{"formula": "tetragonal CrTi₄Zr₂N₇", "sg": "No. 139", "xc": "DFT-r2SCAN", "remark": "not the ground state", "N(E) within ~0.4 eV of EF [states/eV per atom]": 0.404, "spin polarization near EF [%]": -0.34, "largest local magnetic moment (spin contribution) [μB]": 2.564}